First-principles data

compound, system, functional, remark, result
low-density amorphous structure of InGaZnO₄ at 4.75 grams per cubic centimetre, "O atom (bonded to 1 In and 2 Zn at 1.84 to 2.07 Å), pristine, quenched model 3", r2SCAN, such values missed their lab check; a learned potential made the glass, electric quadrupole coupling constant C_Q of the O-17 nucleus 4.70 MHz; electric field gradient asymmetry parameter 0.38
amorphous In-Zn mixed oxide with a molar In-to-Zn ratio of 1:1, "O atom (bonded to 2 In and 2 Zn; 3.57 Å from the defect) at an O vacancy holding one H (charge +1; as H on metal; the missing O was bonded to 4 In; nearest metals In at 2.1 Å, In at 2.1 Å, In at 2.4 Å, In at 2.5 Å and In at 3.6 Å)", LAK on r2SCAN geometries, "such values missed their lab check; a learned potential made the glass; the sign means little, as η is near 1", electric quadrupole coupling constant C_Q of the O-17 nucleus 3.09 MHz
"In-Ga-Zn oxide (amorphous, 2:1:1 metal atomic ratio)", "O atom (bonded to 2 In, 1 Ga and 1 Zn; 3.60 Å from the defect) at an O vacancy (charge +2; the missing O was bonded to 2 In, 1 Ga and 1 Zn; nearest metals Zn at 2.2 Å, Ga at 2.4 Å, In at 2.4 Å, In at 2.6 Å and Zn at 3.5 Å)", HSE06 on r2SCAN geometries, "such values missed their lab check; a learned potential made the glass; the sign means little, as η is near 1", electric quadrupole coupling constant C_Q of the O-17 nucleus -2.29 MHz
amorphous In-Ga-Zn oxide (In:Ga:Zn = 1:3:2), "O atom (bonded to 2 Ga and 1 Zn; 2.72 Å from the defect) at an O vacancy (charge 0; the missing O was bonded to 2 In, 1 Ga and 1 Zn; nearest metals In at 1.8 Å, In at 1.9 Å, Ga at 2.2 Å, Zn at 2.5 Å and Ga at 3.6 Å)", LAK on r2SCAN geometries, such values missed their lab check; a learned potential made the glass, electric quadrupole coupling constant C_Q of the O-17 nucleus -3.20 MHz